Calculated properties

Q: What does DFT-r2SCAN give for the (11-2) face of Mg4HfTi5O16 in Cm?
A: The surface energy is 1.19 J/m².

Task: estimate the DFT-r2SCAN result for the (100) surface of Ba4LaO5 in I4.
Answer: surface energy 0.52 J/m²

Q: What does DFT-r2SCAN give for the (10-11) surface of PrPt4B in P6/mmm?
A: The surface energy is 1.58 J/m².

Q: What does r2SCAN+rVV10 give for the (100) face of K2MgTe2 in Ibam?
A: The surface energy is 0.34 J/m².

Task: estimate the DFT-r2SCAN result for the (001) face of Gd2Hg in I4/mmm.
Answer: surface energy 1.03 J/m²

Q: What does DFT (LDA) give for the (011) face of Zr3InN in Cmcm?
A: The surface energy is 1.87 J/m².

Task: estimate the DFT-r2SCAN result for the (211) surface of MgZr2Be2 in P4/mbm.
Answer: surface energy 1.90 J/m²

Task: estimate the DFT-r2SCAN result for the (110) face of Mn4Si7 in P-4c2 (remark: may be polar).
Answer: surface energy 1.83 J/m²

Q: What does DFT-r2SCAN give for the (01-2) face of Ba7VW8O32 in P1?
A: The surface energy is 0.49 J/m².

Task: estimate the r2SCAN+rVV10 result for the (20-21) face of ordered Sc1.5Al0.5N in P6_3/mmc.
Answer: surface energy 1.70 J/m²

Q: What does DFT-r2SCAN give for the (131) surface of HfTi5N5 in Cm?
A: The surface energy is 1.64 J/m².

Q: What does DFT-r2SCAN give for the (001) face of Hf3CuGa3 in C2/m?
A: The surface energy is 1.81 J/m².

Q: What does DFT-r2SCAN give for the (111) face of Fe3Ni3Pt2 in Pmmm?
A: The surface energy is 2.25 J/m².

Q: What does DFT-r2SCAN give for the (011) face of Ag4Cd3Sn in Pmma?
A: The surface energy is 0.67 J/m².

Task: estimate the DFT-r2SCAN result for the (101) face of La27MnIr17 in P1.
Answer: surface energy 0.78 J/m²

Q: What does DFT-r2SCAN give for the (130) face of C49 zirconium disilicide?
A: The surface energy is 1.55 J/m².